| crystal | case | theory | remark | result |
|---|---|---|---|---|
| IrH(PF3)4(g) + 1/8 (CH3)3CNH2(g) → Ir(s) + 4 PF3(g) + 1/2 CH4(g) + 1/8 NH3(g) | - | optB88-vdW//rev-vdW-DF2 | this method missed its lab check, putting depositions too far uphill | ZPE-uncorrected reaction energy (electronic energies only) 1.66 eV; reaction free energy at 200 °C with each gas at 1 bar -1.21 eV; reaction free energy at 300 °C with each gas at 1 bar -1.75 eV; reaction free energy at 400 °C with each gas at 1 bar -2.29 eV |
| S at the Ir(111)/TaN(0001) coincidence interface with Ta-terminated WC-type TaN | one solute atom per 1.02 nm², with TaN strained 2.7% and 2.7% to fit a 16:13 surface-cell match at 13.9° rotation | r2SCAN | this method missed its lab check; an idealized interface, with no sites tried inside the TaN; the host has moments that may be an artifact; the conductor would break within itself first | Rice-Wang change in work of separation per solute atom, solute on the Ir fracture surface (negative if embrittling) -3.95 eV; change in ideal work of separation per area, solute remaining on the Ir surface -0.62 J m-2 |